Computed values

When tetragonal Cd$_{2}$TeS (P$\bar{4}$m2) is calculated with Stillinger-Weber (force field), the energy relative to the composition-weighted average of CdS and CdTe in their F$\bar{4}$3m forms is 37.15 meV/atom.